Calculated properties

crystal  symmetry  functional  average nearest-neighbor distance around Ru (CN = 14) [Å]
intermetallic W2Mo4Co3Ru  Amm2  r2SCAN meta-GGA  2.788
W2Mo4CoRu3  Amm2  r2SCAN meta-GGA  2.862